DFT results

Formula & Symmetry & System & Theory & Remark & Vacuum work function [eV] & measured \\
\hline
NiPdSi$_{2}$ & P2$_{1}$/m, no. 11 & (010) surface plane, d$_{slab}$ = 6.8 Å & LDA & - & 4.9 & - \\
Sn$_{8}$CuAu & C222, no. 21 & (010) surface plane, d$_{slab}$ = 11.8 Å & PBE & - & 4.0 & - \\
TiCu2Al & P4mm & (110) surface, 4.1 Å film & PBE & - & 4.3 & - \\
Ge$_{2}$C$_{3}$ & R3m, no. 160 & 2D sheet, 2 monolayers & LDA & doubtful & 4.7 & - \\
CuFe & P4/mmm, no. 123 & (110) surface plane, d$_{slab}$ = 3.5 Å & PBE & - & 4.3 & - \\
Zn$_{2}$CdMgO$_{4}$ & Amm2, no. 38 & (010) surface plane, d$_{slab}$ = 4.0 Å & revTPSS & - & 5.5 & - \\
Sc3CoC4 & Immm & (100) surface, 8.5 Å film & PW91 & - & 3.4 & - \\
Fe$_{2}$AsCl & - & point defect Te$_\text{Cl}$ in a sheet, 25% Te-doped & WC & doubtful & 5.1 & - \\
NbTaC$_{2}$ & P4/mmm, no. 123 & (110) surface plane, d$_{slab}$ = 4.4 Å & WC & - & 3.4 & - \\
beryllium & P6$_{3}$/mmc, no. 194 & (11$\bar{2}$0) surface plane, d$_{slab}$ = 3.4 Å & PBEsol & - & 4.6 & Be (P63/mmc): work function 4.98 eV (thermionic) \\
Y$_{2}$CO & R$\bar{3}$m, no. 166 & (10$\bar{1}$0) surface plane, d$_{slab}$ = 5.0 Å & PBEsol & - & 3.4 & - \\
Al$_{5}$Mg & - & (010)-oriented film, thickness ≈ 7 Å, indexed as {110} in the underlying cubic cell, Si substituted for the outermost Al & PBEsol & - & 3.9 & - \\
HfSi & - & (001) film, about 8 Å thick, with Pt for the outermost Hf & PBE & - & 4.8 & - \\
orthorhombic NiGe & Pnma & (100) surface, 13.5 Å film & PBE & - & 4.6 & - \\
TiHfGe$_{2}$Si$_{2}$ & C2, no. 5 & (100) surface plane, d$_{slab}$ = 6.5 Å & PBE & - & 4.1 & - \\
In$_{2}$Ir & Fddd, no. 70 & (010) surface plane, d$_{slab}$ = 10.0 Å & PBE & - & 4.3 & - \\
Mo$_{2}$WNb & Cmm2, no. 35 & (010) surface plane, d$_{slab}$ = 9.1 Å & r2SCAN+rVV10 & - & 4.7 & - \\
AuMg$_{3}$ & P6$_{3}$/mmc, no. 194 & (0001) surface plane, d$_{slab}$ = 8.5 Å & AM05 & - & 3.2 & - \\
FeSi-type AlPt & - & (001) surface plane, d$_{slab}$ = 4.9 Å & r2SCAN & - & 4.8 & - \\
TiWO$_{4}$ & Pmma, no. 51 & (100) surface plane, d$_{slab}$ = 7.9 Å & r2SCAN & - & 4.5 & - \\
δ1-molybdenum mononitride & - & (11$\bar{2}$0) surface plane, d$_{slab}$ = 10.1 Å & PBE & - & 4.3 & MoN (phase not stated): work function 5.33 eV (capacitor top electrode material) \\
vanadium disilicide & - & (0001)-oriented film, thickness ~8 Å, Nb replacing the outermost V atoms & PBEsol & - & 3.7 & - \\
SnGe & P$\bar{3}$m1, no. 164 & (10$\bar{1}$0) surface plane, hydrogen-terminated film, 11.1 Å thick & revPBE+D3(BJ) & - & 4.2 & - \\
rock-salt zinc monoxide & - & (110) surface plane, d$_{slab}$ = 9.2 Å & PBE & - & 5.2 & ZnO (P63mc): work function 4.6 eV \\